trigonal Si(SO$_{4}$)$_{2}$ (P$\bar{3}$), scheme: MBD, parts: layers
functional: HSE06 without dispersion (on r2SCAN+D4's structures)
exfoliation energy (HSE06, no vdW correction): -5.4 meV Å⁻²